Relaxed structures from a DFT study of Fe on B's site in BN (F-43m)

They can include metastable forms and reference structures, such as a clean host or a free molecule. Learned potentials proposed many of the starting structures, and made any amorphous part.

A periodic cell (B107FeN108, net moment 5 μB), relaxed in HSE06:
216
Lattice="0 10.8294 0 -10.8294 0 0 0 0 10.8294" pbc="T T T"
B -7.215 0 0
B -3.614 0 0
Fe 0 0 0
B -8.985 1.845 0.02
B -5.415 1.808 0
B -7.205 3.625 0.002
B 0 3.614 0
B -9.022 5.415 0
B -5.415 5.415 0
B -1.808 5.415 0
B -3.624 7.205 0.002
B 0 7.215 0
B -5.415 9.022 0
B -1.844 8.985 0.02
N -6.315 0.904 0.905
N -2.713 0.902 0.902
N -8.089 2.74 0.907
N -4.515 2.711 0.904
N -0.902 2.713 0.902
N -9.925 4.515 0.905
N -6.31 4.519 0.904
N -2.711 4.515 0.904
N -8.118 6.314 0.904
N -4.519 6.31 0.904
N -0.905 6.314 0.905
N -9.928 8.116 0.902
N -6.314 8.118 0.904
N -2.74 8.089 0.907
N -8.116 9.927 0.902
N -4.515 9.925 0.905
N -9.784 1.045 1.045
N -1.045 9.785 1.045
B -8.985 0.02 1.845
B -5.415 0 1.808
B -10.81 1.845 1.845
B -7.204 1.814 1.814
B -3.613 1.807 1.806
B -9.016 3.625 1.814
B -5.413 3.613 1.807
B -1.807 3.613 1.807
B -7.216 5.417 1.807
B -3.613 5.413 1.807
B 0 5.415 1.808
B -9.023 7.216 1.806
B -5.417 7.216 1.807
B -1.814 7.205 1.814
B -7.216 9.023 1.807
B -3.625 9.016 1.814
B -0.02 8.985 1.844
B -1.844 10.809 1.844
N -8.089 0.907 2.741
N -4.515 0.904 2.711
N -0.902 0.902 2.713
N -9.922 2.74 2.741
N -6.311 2.713 2.713
N -2.708 2.708 2.708
N -8.116 4.519 2.713
N -4.512 4.512 2.71
N -0.904 4.515 2.711
N -9.926 6.314 2.711
N -6.317 6.317 2.71
N -2.713 6.31 2.713
N -8.122 8.121 2.708
N -4.519 8.116 2.713
N -0.907 8.089 2.74
N -9.928 9.927 2.713
N -6.314 9.925 2.711
N -2.741 9.922 2.74
B -7.205 0.002 3.624
B 0 0 3.614
B -9.016 1.814 3.625
B -5.413 1.808 3.613
B -1.807 1.807 3.613
B -10.827 3.625 3.624
B -7.216 3.614 3.614
B -3.61 3.611 3.61
B -9.022 5.417 3.613
B -5.415 5.415 3.611
B -1.807 5.413 3.613
B -7.219 7.219 3.611
B -3.614 7.216 3.614
B -0.002 7.205 3.624
B -9.023 9.023 3.613
B -5.417 9.022 3.613
B -1.814 9.016 3.625
B -3.624 10.827 3.624
N -9.925 0.904 4.515
N -6.31 0.904 4.52
N -2.711 0.904 4.515
N -8.117 2.713 4.519
N -4.513 2.71 4.512
N -0.904 2.711 4.515
N -9.925 4.519 4.52
N -6.316 4.514 4.514
N -2.71 4.512 4.512
N -8.12 6.317 4.513
N -4.514 6.316 4.514
N -0.904 6.31 4.52
N -9.926 8.118 4.515
N -6.317 8.12 4.513
N -2.713 8.116 4.519
N -8.118 9.926 4.515
N -4.519 9.925 4.519
N -0.905 9.925 4.515
B -9.022 0 5.415
B -5.415 0 5.415
B -1.808 0 5.415
B -7.216 1.808 5.417
B -3.613 1.808 5.413
B 0 1.808 5.415
B -9.022 3.613 5.417
B -5.415 3.611 5.415
B -1.808 3.613 5.413
B -7.218 5.415 5.415
B -3.611 5.415 5.415
B 0 5.415 5.415
B -9.022 7.216 5.413
B -5.415 7.218 5.415
B -1.807 7.216 5.417
B -7.216 9.022 5.413
B -3.613 9.022 5.417
B 0 9.022 5.415
N -8.118 0.904 6.314
N -4.52 0.904 6.31
N -0.905 0.904 6.315
N -9.926 2.711 6.314
N -6.317 2.71 6.317
N -2.713 2.713 6.311
N -8.12 4.512 6.317
N -4.514 4.514 6.316
N -0.904 4.519 6.31
N -9.925 6.31 6.31
N -6.316 6.316 6.316
N -2.71 6.317 6.317
N -8.116 8.116 6.311
N -4.512 8.12 6.317
N -0.904 8.118 6.314
N -9.925 9.925 6.315
N -6.31 9.925 6.31
N -2.711 9.926 6.314
B -3.625 0.002 7.205
B 0 0 7.215
B -9.023 1.807 7.216
B -5.417 1.808 7.216
B -1.814 1.814 7.204
B -7.219 3.611 7.219
B -3.614 3.614 7.216
B -0.002 3.625 7.205
B -9.022 5.413 7.216
B -5.415 5.415 7.218
B -1.808 5.417 7.216
B -10.827 7.205 7.205
B -7.216 7.216 7.216
B -3.61 7.219 7.219
B -9.016 9.016 7.204
B -5.413 9.022 7.216
B -1.807 9.023 7.216
B -7.205 10.827 7.205
N -9.928 0.902 8.116
N -6.314 0.904 8.118
N -2.741 0.907 8.089
N -8.122 2.708 8.122
N -4.519 2.713 8.117
N -0.907 2.74 8.089
N -9.926 4.515 8.118
N -6.317 4.512 8.12
N -2.713 4.519 8.117
N -8.116 6.31 8.116
N -4.512 6.317 8.12
N -0.904 6.314 8.118
N -9.922 8.089 8.089
N -6.311 8.116 8.117
N -2.708 8.121 8.122
N -8.089 9.922 8.089
N -4.515 9.926 8.118
N -0.902 9.927 8.116
B -5.415 0 9.022
B -1.845 0.02 8.985
B -7.216 1.807 9.023
B -3.625 1.814 9.016
B -0.02 1.845 8.985
B -9.023 3.613 9.023
B -5.417 3.613 9.022
B -1.814 3.625 9.016
B -7.216 5.413 9.022
B -3.613 5.417 9.022
B 0 5.415 9.022
B -9.016 7.204 9.016
B -5.412 7.216 9.022
B -1.806 7.216 9.023
B -10.81 8.985 8.985
B -7.204 9.016 9.016
B -3.613 9.023 9.023
B -8.985 10.81 8.985
N -1.045 1.045 9.784
N -9.784 9.784 9.784
N -8.116 0.902 9.928
N -4.515 0.905 9.925
N -9.928 2.713 9.928
N -6.314 2.711 9.926
N -2.741 2.74 9.922
N -8.118 4.515 9.926
N -4.52 4.519 9.925
N -0.905 4.515 9.925
N -9.925 6.314 9.925
N -6.31 6.31 9.925
N -2.711 6.314 9.926
N -8.089 8.089 9.922
N -4.515 8.118 9.926
N -0.902 8.116 9.928
N -6.315 9.925 9.925
N -2.713 9.927 9.928
B -1.845 1.845 10.81
B -3.624 3.625 10.827
B -7.205 7.205 10.827
B -8.985 8.985 10.81

A periodic cell (B107FeN108, charge +1), relaxed in HSE06:
216
Lattice="0 10.8294 0 -10.8294 0 0 0 0 10.8294" pbc="T T T"
B -7.211 0 0
B -3.618 0 0
B -5.415 1.808 0
B -1.845 1.845 0.003
B -7.208 3.622 -0.001
B -3.622 3.622 0.001
B 0 3.618 0
B -9.021 5.415 0
B -5.415 5.415 0
B -1.808 5.415 0
B -7.208 7.208 0.001
B -3.622 7.208 -0.001
B 0 7.211 0
B -8.985 8.984 0.003
B -5.415 9.021 0
N -6.316 0.903 0.904
N -2.712 0.904 0.904
N -8.103 2.726 0.905
N -4.515 2.71 0.904
N -0.904 2.712 0.904
N -9.926 4.513 0.904
N -6.313 4.516 0.903
N -2.71 4.515 0.904
N -8.12 6.315 0.904
N -4.516 6.313 0.903
N -0.904 6.316 0.904
N -9.926 8.117 0.904
N -6.315 8.119 0.904
N -2.726 8.103 0.906
N -8.117 9.926 0.904
N -4.514 9.926 0.904
N -9.83 1 1
N -0.999 9.831 0.999
B -5.415 0 1.808
B -1.845 0.002 1.845
B -7.207 1.811 1.811
B -3.618 1.811 1.811
B -0.003 1.845 1.845
B -9.019 3.623 1.811
B -5.414 3.613 1.808
B -1.811 3.618 1.811
B -7.216 5.415 1.808
B -3.613 5.414 1.808
B 0 5.415 1.808
B -9.019 7.211 1.811
B -5.415 7.216 1.808
B -1.811 7.207 1.811
B -10.827 8.984 1.845
B -7.211 9.019 1.811
B -3.623 9.019 1.811
B -8.984 10.826 1.845
N -8.103 0.905 2.727
N -4.515 0.903 2.71
N -0.904 0.904 2.712
N -9.924 2.726 2.727
N -6.314 2.71 2.71
N -2.709 2.709 2.709
N -8.119 4.515 2.71
N -4.513 4.513 2.709
N -0.904 4.515 2.71
N -9.926 6.315 2.71
N -6.317 6.317 2.709
N -2.71 6.314 2.71
N -8.121 8.12 2.709
N -4.515 8.119 2.71
N -0.906 8.103 2.726
N -9.926 9.925 2.712
N -6.315 9.926 2.71
N -2.726 9.924 2.726
B -3.622 0.001 3.622
B 0 0 3.618
B -9.019 1.811 3.623
B -5.414 1.808 3.613
B -1.811 1.811 3.618
B -7.217 3.613 3.613
B -3.612 3.612 3.612
B -0.001 3.622 3.622
B -9.022 5.415 3.613
B -5.415 5.415 3.612
B -1.808 5.414 3.613
B -7.217 7.217 3.612
B -3.613 7.217 3.613
B 0.001 7.208 3.622
B -9.019 9.019 3.618
B -5.415 9.022 3.613
B -1.811 9.019 3.623
B -7.208 10.828 3.622
N -9.926 0.903 4.514
N -6.313 0.903 4.516
N -2.71 0.903 4.515
N -8.119 2.71 4.516
N -4.513 2.709 4.513
N -0.904 2.71 4.515
N -9.926 4.516 4.516
N -6.317 4.513 4.513
N -2.709 4.513 4.513
N -8.121 6.317 4.513
N -4.513 6.316 4.513
N -0.903 6.313 4.516
N -9.926 8.119 4.515
N -6.317 8.12 4.513
N -2.71 8.119 4.515
N -8.12 9.926 4.515
N -4.516 9.926 4.516
N -0.904 9.926 4.514
B -9.021 0 5.415
B -5.415 0 5.415
B -1.808 0 5.415
B -7.216 1.808 5.415
B -3.613 1.808 5.414
B 0 1.808 5.415
B -9.022 3.613 5.415
B -5.415 3.612 5.415
B -1.808 3.613 5.414
B -7.218 5.415 5.415
B -3.612 5.415 5.415
B 0 5.415 5.415
B -9.022 7.216 5.414
B -5.415 7.218 5.415
B -1.808 7.216 5.415
B -7.216 9.022 5.414
B -3.613 9.022 5.415
B 0 9.021 5.415
N -8.119 0.904 6.315
N -4.516 0.903 6.313
N -0.904 0.903 6.316
N -9.926 2.71 6.315
N -6.317 2.709 6.317
N -2.71 2.71 6.314
N -8.121 4.513 6.317
N -4.513 4.513 6.317
N -0.903 4.516 6.313
N -9.926 6.313 6.313
N -6.317 6.316 6.317
N -2.709 6.317 6.317
N -8.119 8.119 6.314
N -4.513 8.12 6.317
N -0.904 8.119 6.315
N -9.926 9.926 6.316
N -6.313 9.926 6.313
N -2.71 9.926 6.315
B -7.208 0.001 7.208
B 0 0 7.211
B -9.019 1.811 7.211
B -5.415 1.808 7.216
B -1.811 1.811 7.207
B -7.217 3.612 7.217
B -3.613 3.613 7.217
B 0.001 3.622 7.208
B -9.022 5.414 7.216
B -5.415 5.415 7.218
B -1.808 5.415 7.216
B -7.217 7.217 7.217
B -3.612 7.217 7.217
B -0.001 7.208 7.208
B -9.019 9.019 7.207
B -5.414 9.022 7.216
B -1.811 9.019 7.211
B -3.622 10.828 7.208
N -9.926 0.904 8.117
N -6.315 0.904 8.119
N -2.727 0.905 8.103
N -8.121 2.709 8.12
N -4.516 2.71 8.119
N -0.906 2.726 8.103
N -9.926 4.515 8.119
N -6.317 4.513 8.121
N -2.71 4.515 8.119
N -8.119 6.314 8.119
N -4.513 6.317 8.121
N -0.904 6.315 8.119
N -9.924 8.103 8.103
N -6.314 8.119 8.119
N -2.709 8.12 8.12
N -8.103 9.924 8.103
N -4.515 9.926 8.119
N -0.904 9.926 8.117
B -8.984 0.002 8.984
B -5.415 0 9.021
B -10.827 1.845 8.984
B -7.211 1.811 9.019
B -3.623 1.811 9.019
B -9.019 3.618 9.019
B -5.415 3.613 9.022
B -1.811 3.623 9.019
B -7.216 5.414 9.022
B -3.613 5.415 9.022
B 0 5.415 9.021
B -9.019 7.207 9.019
B -5.414 7.216 9.022
B -1.811 7.211 9.019
B -7.207 9.019 9.019
B -3.618 9.019 9.019
B -0.003 8.984 8.984
B -1.845 10.826 8.984
N -1 0.999 9.83
N -9.83 9.829 9.83
N -8.117 0.904 9.926
N -4.514 0.903 9.926
N -9.926 2.712 9.926
N -6.315 2.71 9.926
N -2.727 2.726 9.924
N -8.119 4.515 9.926
N -4.516 4.516 9.926
N -0.904 4.513 9.926
N -9.926 6.316 9.926
N -6.313 6.313 9.926
N -2.71 6.315 9.926
N -8.103 8.103 9.924
N -4.515 8.119 9.926
N -0.904 8.117 9.926
N -6.316 9.926 9.926
N -2.712 9.925 9.926
Fe -10.828 0.001 10.828
B -8.984 1.845 10.827
B -1.845 8.984 10.827

A periodic cell (B107FeN108, charge +1), relaxed in HSE06:
216
Lattice="0 10.8294 0 -10.8294 0 0 0 0 10.8294" pbc="T T T"
B -3.613 -0.001 0
B -5.414 1.807 -0.001
B -1.835 1.849 0.013
B -8.987 1.857 0.003
B -10.828 3.624 -0.001
B -3.621 3.621 0.004
B -5.414 5.415 0.001
B -1.809 5.415 -0.001
B -7.208 7.208 0
B -3.624 7.205 0
B -1.841 8.975 0.012
Fe -10.82 10.824 0.004
N -6.318 0.904 0.902
N -2.704 0.9 0.903
N -8.097 2.736 0.905
N -4.513 2.708 0.903
N -0.903 2.72 0.908
N -9.925 4.516 0.903
N -6.311 4.517 0.902
N -2.711 4.515 0.904
N -8.119 6.315 0.902
N -4.519 6.312 0.903
N -0.905 6.314 0.904
N -9.93 8.114 0.903
N -6.318 8.122 0.902
N -2.734 8.092 0.906
N -8.13 9.931 0.898
N -4.512 9.926 0.902
N -9.827 1.059 1.028
N -1.025 9.788 1.04
B -8.995 0.003 1.847
B -5.415 0 1.806
B -7.207 1.814 1.809
B -3.614 1.809 1.811
B -9.017 3.628 1.813
B -5.413 3.613 1.807
B -1.812 3.622 1.813
B -7.215 5.417 1.807
B -3.616 5.414 1.808
B -0.001 5.416 1.808
B -9.02 7.212 1.809
B -5.417 7.217 1.807
B -1.814 7.202 1.814
B -7.217 9.021 1.808
B -3.624 9.016 1.812
B -10.828 1.862 1.86
B -0.011 8.973 1.855
B -1.841 10.816 1.853
N -8.105 0.91 2.726
N -4.514 0.903 2.708
N -0.903 0.905 2.717
N -9.925 2.742 2.74
N -6.313 2.711 2.71
N -2.709 2.709 2.709
N -8.117 4.518 2.711
N -4.513 4.512 2.709
N -0.905 4.517 2.712
N -9.926 6.314 2.71
N -6.317 6.317 2.708
N -2.714 6.311 2.712
N -8.122 8.121 2.707
N -4.519 8.118 2.71
N -0.907 8.089 2.739
N -9.93 9.925 2.714
N -6.318 9.927 2.707
N -2.735 9.922 2.736
B -7.208 -0.001 3.62
B -0.002 0.001 3.62
B -9.019 1.816 3.625
B -5.413 1.807 3.612
B -1.811 1.81 3.619
B -7.215 3.614 3.612
B -3.613 3.612 3.612
B 0 3.629 3.627
B -9.021 5.417 3.613
B -5.415 5.415 3.611
B -1.809 5.414 3.615
B -7.217 7.218 3.611
B -3.615 7.216 3.613
B -0.001 7.203 3.626
B -9.02 9.019 3.617
B -5.417 9.021 3.612
B -1.814 9.014 3.626
B -3.624 10.828 3.624
N -9.925 0.905 4.514
N -6.313 0.904 4.514
N -2.712 0.903 4.516
N -8.117 2.712 4.516
N -4.513 2.708 4.513
N -0.904 2.712 4.516
N -9.925 4.52 4.518
N -6.315 4.513 4.512
N -2.71 4.512 4.513
N -8.119 6.317 4.511
N -4.514 6.315 4.513
N -0.904 6.309 4.519
N -9.926 8.118 4.514
N -6.317 8.12 4.511
N -2.714 8.116 4.517
N -8.119 9.926 4.513
N -4.519 9.925 4.517
N -0.905 9.925 4.514
B -9.02 0.001 5.412
B -1.809 -0.001 5.413
B -7.214 1.808 5.414
B -3.613 1.807 5.414
B 0.001 1.81 5.413
B -9.02 3.616 5.414
B -5.414 3.611 5.414
B -1.807 3.613 5.414
B -7.217 5.415 5.413
B -3.612 5.414 5.415
B 0 5.414 5.414
B -9.021 7.215 5.411
B -5.415 7.217 5.414
B -1.809 7.214 5.415
B -7.215 9.021 5.412
B -3.615 9.02 5.415
B 0 9.02 5.413
B -5.414 10.828 5.414
N -8.117 0.904 6.311
N -4.515 0.903 6.315
N -0.903 0.904 6.313
N -9.924 2.712 6.312
N -6.315 2.708 6.316
N -2.71 2.71 6.314
N -8.118 4.513 6.315
N -4.513 4.512 6.316
N -0.903 4.517 6.312
N -9.925 6.31 6.308
N -6.315 6.316 6.315
N -2.71 6.315 6.317
N -8.117 8.118 6.31
N -4.513 8.12 6.317
N -0.905 8.116 6.311
N -9.925 9.925 6.312
N -6.311 9.926 6.311
N -2.711 9.924 6.314
B -10.828 0 7.204
B -7.205 0 7.203
B -9.015 1.812 7.206
B -5.414 1.807 7.217
B -1.807 1.812 7.203
B -10.825 3.627 7.202
B -7.215 3.612 7.216
B -3.612 3.612 7.217
B -9.02 5.414 7.213
B -5.414 5.414 7.217
B -1.807 5.415 7.215
B -7.215 7.216 7.215
B -3.613 7.216 7.217
B 0 7.201 7.2
B -9.017 9.015 7.2
B -5.413 9.021 7.215
B -1.812 9.015 7.207
B -3.62 10.825 7.207
N -9.923 0.907 8.107
N -6.315 0.903 8.119
N -2.72 0.906 8.105
N -8.119 2.71 8.118
N -4.513 2.709 8.12
N -0.903 2.734 8.094
N -9.924 4.517 8.116
N -6.315 4.512 8.12
N -2.71 4.514 8.118
N -8.116 6.312 8.116
N -4.512 6.316 8.12
N -0.904 6.312 8.116
N -9.925 8.088 8.086
N -6.313 8.119 8.118
N -2.709 8.119 8.119
N -8.097 9.923 8.092
N -4.513 9.925 8.12
N -0.903 9.921 8.108
B -5.414 0 9.021
B -7.214 1.81 9.018
B -3.62 1.809 9.02
B -10.815 1.859 8.97
B -9.015 3.623 9.016
B -5.414 3.612 9.022
B -1.808 3.625 9.016
B -7.214 5.415 9.02
B -3.613 5.415 9.022
B 0.001 5.415 9.018
B -9.019 7.203 9.012
B -5.413 7.217 9.021
B -1.811 7.209 9.018
B -10.827 8.968 8.967
B -7.206 9.019 9.014
B -3.614 9.018 9.019
B -8.987 10.824 8.972
B -1.835 10.815 8.98
N -0.987 1.032 9.798
N -9.825 9.799 9.77
N -8.125 0.902 9.926
N -4.511 0.902 9.926
N -9.923 2.722 9.921
N -6.315 2.709 9.925
N -2.721 2.724 9.922
N -8.117 4.517 9.924
N -4.515 4.514 9.925
N -0.903 4.515 9.924
N -9.925 6.314 9.923
N -6.312 6.314 9.924
N -2.712 6.313 9.925
N -8.104 8.101 9.919
N -4.514 8.12 9.925
N -0.903 8.111 9.923
N -6.318 9.927 9.925
N -2.703 9.925 9.929
B -7.217 0.002 10.826
B -7.205 3.625 10.828
B -9.02 5.416 10.828
B -0.001 7.208 10.827
B -8.995 8.981 10.824
B -5.415 9.023 10.828

A periodic cell (B107FeN108, net moment 5 μB), relaxed in HSE06:
216
Lattice="0 10.8294 0 -10.8294 0 0 0 0 10.8294" pbc="T T T"
B -3.605 0 -0.001
B -8.999 1.832 0.006
B -7.209 3.619 -0.001
B -5.416 5.414 -0.001
B -1.806 5.415 -0.001
B -10.826 7.215 0.003
B -3.622 7.206 0.003
B -5.413 9.023 0
B -1.832 8.979 0.03
Fe -0.077 10.826 0.003
N -6.315 0.903 0.902
N -2.698 0.896 0.896
N -8.101 2.728 0.903
N -4.511 2.708 0.901
N -0.9 2.713 0.897
N -9.924 4.514 0.902
N -6.312 4.515 0.902
N -2.71 4.514 0.902
N -8.117 6.314 0.903
N -4.519 6.309 0.903
N -0.903 6.313 0.905
N -9.926 8.111 0.907
N -6.315 8.12 0.903
N -2.737 8.088 0.911
N -8.119 9.926 0.902
N -4.511 9.925 0.903
N -9.828 0.998 0.993
N -1.016 9.763 1.066
B -9 0.008 1.83
B -5.413 -0.001 1.805
B -10.816 1.832 1.83
B -7.21 1.809 1.808
B -3.606 1.803 1.803
B -9.017 3.619 1.808
B -5.412 3.61 1.805
B -1.805 3.612 1.803
B -10.828 5.413 1.807
B -7.216 5.414 1.805
B -3.613 5.411 1.806
B -9.021 7.214 1.807
B -5.417 7.216 1.807
B -1.811 7.201 1.818
B -7.217 9.023 1.805
B -3.623 9.014 1.814
B -1.832 10.798 1.849
B -0.014 8.972 1.856
N -8.101 0.904 2.726
N -4.512 0.902 2.707
N -0.9 0.897 2.712
N -9.922 2.727 2.726
N -6.312 2.709 2.708
N -2.705 2.706 2.705
N -8.117 4.515 2.709
N -4.513 4.51 2.707
N -0.903 4.512 2.709
N -9.924 6.311 2.712
N -6.317 6.315 2.709
N -2.713 6.307 2.713
N -8.12 8.12 2.708
N -4.519 8.115 2.713
N -9.926 9.921 2.717
N -6.315 9.925 2.709
N -2.737 9.917 2.74
N -0.905 8.078 2.75
B -7.21 0 3.617
B -9.017 1.809 3.618
B -5.412 1.806 3.609
B -1.805 1.804 3.611
B -10.827 3.619 3.618
B -7.216 3.611 3.61
B -3.61 3.609 3.608
B -9.021 5.414 3.611
B -5.415 5.413 3.61
B -1.807 5.41 3.613
B -7.219 7.218 3.61
B -3.614 7.214 3.614
B -0.001 7.2 3.629
B -9.021 9.021 3.614
B -5.417 9.022 3.613
B -1.811 9.01 3.627
B -10.827 10.825 3.614
B -3.622 10.825 3.623
N -9.924 0.903 4.513
N -6.312 0.903 4.514
N -2.71 0.902 4.513
N -8.117 2.71 4.514
N -4.512 2.708 4.509
N -0.903 2.709 4.512
N -9.924 4.516 4.515
N -6.316 4.512 4.512
N -2.71 4.511 4.511
N -8.119 6.316 4.512
N -4.514 6.315 4.513
N -0.903 6.307 4.521
N -9.924 8.117 4.517
N -6.317 8.12 4.513
N -2.713 8.115 4.521
N -8.117 9.925 4.515
N -4.519 9.925 4.519
N -0.903 9.923 4.515
B -9.02 0 5.413
B -5.416 0 5.414
B -1.806 0 5.414
B -10.827 1.808 5.412
B -7.216 1.807 5.413
B -3.613 1.807 5.41
B -9.021 3.612 5.413
B -5.415 3.611 5.412
B -1.807 3.614 5.41
B -7.218 5.415 5.414
B -3.611 5.414 5.414
B 0 5.414 5.414
B -9.021 7.217 5.414
B -5.415 7.218 5.415
B -1.807 7.215 5.418
B -10.828 9.022 5.415
B -7.216 9.023 5.414
B -3.613 9.022 5.417
N -8.117 0.904 6.312
N -4.519 0.904 6.309
N -0.903 0.906 6.312
N -9.924 2.713 6.31
N -6.317 2.709 6.314
N -2.713 2.714 6.307
N -8.119 4.513 6.315
N -4.514 4.514 6.314
N -0.903 4.522 6.307
N -9.924 6.313 6.312
N -6.316 6.317 6.316
N -2.71 6.318 6.317
N -8.117 8.119 6.314
N -4.513 8.121 6.318
N -0.903 8.12 6.316
N -9.924 9.926 6.314
N -6.312 9.926 6.313
N -2.71 9.926 6.314
B -10.826 0.004 7.213
B -7.209 -0.001 7.209
B -3.621 0.003 7.206
B -9.021 1.808 7.212
B -5.417 1.808 7.215
B -1.81 1.819 7.201
B -7.218 3.611 7.217
B -3.613 3.614 7.214
B -0.001 3.629 7.199
B -9.021 5.415 7.216
B -5.415 5.416 7.218
B -1.807 5.419 7.215
B -10.827 7.211 7.21
B -7.216 7.218 7.217
B -3.61 7.22 7.22
B -9.017 9.021 7.209
B -5.412 9.024 7.218
B -1.805 9.025 7.216
N -9.925 0.909 8.109
N -6.314 0.904 8.119
N -2.734 0.911 8.09
N -8.12 2.71 8.119
N -4.518 2.713 8.115
N -0.904 2.75 8.079
N -9.924 4.518 8.116
N -6.317 4.514 8.119
N -2.713 4.521 8.115
N -8.117 6.315 8.118
N -4.512 6.319 8.12
N -0.903 6.317 8.119
N -9.922 8.102 8.101
N -6.312 8.12 8.119
N -2.705 8.123 8.122
N -8.101 9.925 8.1
N -4.511 9.927 8.121
N -0.9 9.931 8.115
B -5.413 0.001 9.022
B -1.829 0.028 8.98
B -7.217 1.807 9.022
B -3.622 1.814 9.014
B -0.01 1.856 8.972
B -9.021 3.616 9.02
B -5.417 3.613 9.021
B -1.81 3.627 9.01
B -10.827 5.416 9.02
B -7.216 5.415 9.022
B -3.613 5.418 9.021
B -9.017 7.21 9.019
B -5.412 7.22 9.023
B -1.805 7.217 9.024
B -10.816 8.998 8.996
B -7.21 9.021 9.019
B -3.606 9.026 9.025
B -8.999 10.822 8.996
N -1.004 1.061 9.768
N -9.828 9.835 9.83
N -8.118 0.903 9.925
N -4.511 0.904 9.924
N -9.925 2.719 9.92
N -6.314 2.71 9.924
N -2.734 2.738 9.917
N -8.117 4.516 9.924
N -4.519 4.519 9.924
N -0.903 4.516 9.922
N -9.924 6.315 9.925
N -6.312 6.314 9.925
N -2.71 6.315 9.926
N -8.101 8.102 9.924
N -4.512 8.121 9.927
N -0.9 8.116 9.931
N -6.315 9.926 9.925
N -2.698 9.932 9.932
B -7.218 0 10.828
B -5.413 1.806 10.828
B -1.829 1.848 10.8
B -10.826 3.615 10.824
B -3.621 3.622 10.825
B -9.02 5.415 10.828
B -7.21 7.211 10.828
B -9 8.999 10.82
